Computed values

According to HSE06, an O vacancy with added F near the interface of amorphous Al2O3 on bixbyite In2O3(001) (0.1 Å into the amorphous Al2O3 from interface 1) (remark: one site in one model; a nearby site is lower; a lower state of another sort isn't counted; a lower structure may be missing; not checked against measurements) has a binding energy (positive if bound) relative to interstitial F 5.2 Å into the amorphous Al2O3 (Fermi level at the VBM of bixbyite In2O3) of 1.75 eV. At the r²SCAN on HSE06 geometries level, the La_Hf–Si_Hf complex in hafnium orthosilicate (I41/amd) (charge -2, spin 1/2, about C1 symmetry, nucleus: O with 2 Si at 1.64 to 1.77 Å and 1 La at 2.41 Å, 1.77 Å from the atom with the most spin) shows a quadrupole coupling eQVzz/h of ¹⁷O of -4.90 MHz and a net spin on the atom (in its Voronoi cell) of 0.053 electrons. According to B3LYP-D4/C-PCM, the second transition state in the aqueous cleavage of the Si-Si bond of SiH(OH)-SiH2 in the ring SiH(OH)(SiH2)5 (a cluster model of amorphous silicon) by water (3 further explicit waters, in pure water, direct path with no adduct; at this point: 2 H transfers) has a Si-Si distance (bond to the leaving group) of 4.190 Å and a magnitude of the imaginary frequency of 933 cm-1. According to PBEsol, Ti transport along the coincidence interface of Cu(111) with Ru(0001) (surface cell ratio 13:12, misorientation 16.1°, Ru strain ε1 = -2.7%, ε2 = -2.7%) (remark: the same calculation in r2SCAN missed its lab check; an idealized interface) has a segregation energy from its most stable site in bulk Cu (negative if bound) of -0.90 eV. At the r2SCAN level, Br_P in zinc-blende boron phosphide (F-43m) shows a distance from the Br atom to its nearest neighbour, B (charge +1) of 2.17 Å, a displacement of the Br atom from the lattice site (charge +1) of 0.02 Å, a distance from the Br atom to its nearest neighbour, B (charge 0) of 2.16 Å and a displacement of the Br atom from the lattice site (charge 0) of 0.02 Å. At the r²SCAN+rVV10 level, the reaction Se-Se + HCl → Se-Cl + H-Se of one molecule with one Se-Se bond in amorphous-phase As2Se3 (one bond chosen as typical (2.33 Å), attacked Se coordinated by 1 Se and 1 As, leaving Se by 1 Se and 1 As, angle to the bond 108°) (remark: barely checked against measurements; a learned potential made the glass; probably about 0.2 eV too low, to judge by coupled cluster on molecules; the highest of 2 saddles; a higher saddle may lie on the way) shows a transition-state energy (relative to the free gas and the empty glass) of 1.03 eV and an activation barrier (from the molecule's lowest state beside the bond) of 1.33 eV. According to PBE0-D3(BJ)/SMD//B3LYP-D4, OH⁻ attack on a GeH(SiH3)F-SiH3 cluster representing SiGe with Ge–Si bond rupture in aqueous medium (extra explicit waters: 3, etchant: 1 M, mechanism: associative) (remark: this method missed its lab check; the change with temperature is unreliable; ωB97M-V's barriers for Ge and SiGe are far above those from measured etch rates) has a log10 of the Eyring rate per bond in s⁻¹ (80 °C, 1 mol/L of etchant) of -3.6. According to transition-state theory on r²SCAN+rVV10 with PBEsol's prefactor, a single Mg atom adsorbed on Hf(0001) (remark: this method missed its lab check on barriers; the slab's magnetism may be an artefact) has a rate per path of hopping in the easiest direction (25 °C) of 8.3e+09 s⁻¹, a rate per path of hopping in the easiest direction (100 °C) of 2.7e+10 s⁻¹ and a rate per path of hopping in the easiest direction (250 °C) of 1e+11 s⁻¹. At the detailed balance with unit sticking on rev-vdW-DF2 level, adsorbed CH3N(CH3)CH2CH2NCH2 on Al-terminated NiAl(100) (remark: this method missed its lab check on binding energies) shows a log10 of the desorption rate constant in s⁻¹ (200 °C) of -15.2, a log10 of the desorption rate constant in s⁻¹ (300 °C) of -9.0 and a log10 of the desorption rate constant in s⁻¹ (400 °C) of -4.7. At the r2SCAN level, an In atom (with a share of the trapped electrons; neighbours O at 2.14, 2.14, 2.23, 2.56 and 2.62 Å; nearest metal In at 3.05 Å; 1.74 Å from the defect) at an O vacancy with one H 2.0 Å away (charge -1; as H on metal; the missing O was bonded to 3 In; the metals nearest to the vacant site are In at 1.7 Å, In at 1.7 Å, In at 2.2 Å, Ga at 3.6 Å and Ga at 3.6 Å) in amorphous indium gallium zinc oxide with an atomic ratio of In:Ga:Zn = 3:1:2 (remark: a learned potential made the glass; metals trap two of the electrons, and in HSE06 such forms are almost never as stable as charge +1) shows a gain of s electrons in the atom's sphere (relative to the same atom without the defect) of 0.11. According to PBEsol, K migration by the interstitial mechanism in ZrSiO4 (I41/amd) (path: the lowest for long-range travel along one line, charge +1) (remark: not checked against measurements) has a lowest principal value of the saddle's elastic dipole less the ground state's orientation average (positive if it expands the crystal) of -2.2 eV, a middle principal value of the saddle's elastic dipole less the ground state's orientation average (positive if it expands the crystal) of 0.9 eV and a highest principal value of the saddle's elastic dipole less the ground state's orientation average (positive if it expands the crystal) of 3.8 eV. According to HISS, the Mg_Hf–H_i complex in monoclinic hafnia (P21/c) (μ_tot(q = +1) = 0 μB, μ_tot(q = 0) = 1 μB) (remark: one charge is never the lowest (negative U); one vibration describes it poorly; from an extrapolated curve; such values missed their lab check) has a Huang Rhys factor (charge +1, from the geometry of charge 0) of 43 and a Huang Rhys factor (charge 0, from the geometry of charge +1) of 160. At the binary-encounter-Bethe (BEB) theory on G0W0 levels//ωB97X-D3(BJ) level, gaseous Ge(OH)4 (name: tetrahydroxygermane) (remark: not checked against measurements) shows an electron-impact ionization rate coefficient (Maxwellian electrons, kT = 2 eV) of 9.3e-17 m³/s, an electron-impact ionization rate coefficient (Maxwellian electrons, kT = 3 eV) of 1.1e-15 m³/s, an electron-impact ionization rate coefficient (Maxwellian electrons, kT = 5 eV) of 9.3e-15 m³/s and an electron-impact ionization rate coefficient (Maxwellian electrons, kT = 10 eV) of 5.9e-14 m³/s. According to r²SCAN+rVV10, SiMe3(NMe2) adsorbed on amorphous Si3N4 with 4.3 F and 4.3 NH per nm² (molecular adsorption, coverage 0.86 nm⁻²) (remark: one small patch, and a learned potential made the glass; the surface is metastable, as it has a lower form) has a deformation energy of the surface of 0.04 eV, a deformation energy of the adsorbate of 0.09 eV, an interaction energy of the deformed adsorbate and surface of -0.89 eV and a nonlocal dispersion term of the adsorption energy of -0.43 eV. According to r²SCAN+rVV10 on r²SCAN geometries, Ir interstitial in a-LaAlO3 (charge state q = +1, arithmetic mean over cells) (remark: not checked against measurements; a learned potential made the glass; an electronic state is unsure; a saddle is unconfirmed) has a barrier to migrate 10 Å from its lowest site of 3.22 eV. At the r²SCAN+rVV10 level, the band of the O-H stretch of hydrogen-bonded OH bonded to Si (the 3rd highest in wavenumber of 3 such; one mode per cell) at the reacting site after the step O-H* + SiMe3(OMe) → O-SiMe2(OMe)* + CH4 on amorphous SiO2 surface model (OH coverage = 4.1 nm⁻²) (A_cell = 1.5 nm²) (remark: one small patch, and a learned potential made the glass; the product may have lower forms) shows a mean length of the stretching bonds of 0.991 Å, a Cartesian force constant between the bond's two atoms (along the bond) of 36.3 eV/Å² and a hydrogen-bond length from H to O of 1.66 Å. At the HSE06 level, OH on Te's site in free-standing monolayer 2H-WTe2 (remark: the same atoms are lower as another defect; such values missed their lab check) shows a transition level above valence band (+1/0) of 0.62 eV, a transition level below conduction band (+1/0) of 0.90 eV and a transition level relative to the vacuum level (+1/0) of -4.37 eV. At the r²SCAN+rVV10 on r²SCAN geometries level, Ir interstitial in a-Ga2O3 (charge state q = 0, arithmetic mean over cells) (remark: not checked against measurements; a learned potential made the glass; charge or spin leaves the guest in some cells) shows a barrier to migrate 10 Å from its lowest site of 3.10 eV. According to r²SCAN+rVV10 on r²SCAN geometries, Ca interstitial in a-Si2N2O (charge +2, Fermi level at the gap centre, ⟨lowest-energy site⟩ averaged over the simulation cells) (remark: not checked against measurements; a learned potential made the glass; the guest binds to a flaw of the glass in some cells) has a solution energy (against bulk Ca) of -1.84 eV and a solution energy (against a free Ca atom) of -4.08 eV. At the r²SCAN+rVV10 level, the etch step *Al + *OH + HBr(g) → *Al-Br + H2O(g) (HBr turning OH into H2O) on hydroxylated α-Al2O3(0001) with 5.1 terminal and 5.1 bridging OH per nm² (1.37 nm² slab model) (remark: other bonds change too) shows a length of the new Al-Br bond in the product of 2.32 Å. According to r2SCAN, an ordered alloy with S substituting for 1 of 16 Ge atoms in germanium (Fd-3m) (charge-neutral Ge15S cell with R3m symmetry) has a mean lattice constant a (of the host's cell) of 5.710 Å. According to RPBE ΔSCF on r²SCAN+rVV10 geometries, a surface Ru atom (bonded to 2 H and 9 Ru, and to Si of the adsorbate; 0.1 Å above the adsorbate-free surface's top heavy atom; one of 2 alike) beside intact adsorbed SiF2 on Ru(0001) with one fcc-bound H atom per top-layer Ru atom (adsorbate coverage of 0.99 per nm²) (remark: its lab check passed, but had no case like this; a bond of the surface opens) has a core-level Ru 3d5/2 binding energy (from the Fermi level, calibrated to one measured line) of 279.78 eV and a core-level Ru 3d5/2 binding-energy shift (relative to the substrate's own line) of -0.22 eV. According to r2SCAN, O diffusion along the coincidence interface of Ru(0001) with O-terminated α-quartz SiO2(0001) (matched at 13:4 surface cells, rotated by 13.9°, SiO2 strained by -0.9% and -0.9%) (remark: this method missed its lab check; an idealized interface; some host atoms leave their sites in the lowest form; may depend on the cell's width) has a migration barrier of the interstitial O (along [2-1-10]) of 2.35 eV and a migration barrier of the interstitial O (along [01-10]) of 2.35 eV. According to HSE06 on r²SCAN+rVV10 geometries, the polar Pca2₁ phase of HfO2 with 3.12 cat.% Sr and 3.12 cat.% W (0 GPa, one Hf30SrWO64 quasirandom supercell, lowest of the unconstrained ferroelectric switching paths found, 32 formula units) has a computed band gap (at the transition state) of 4.34 eV.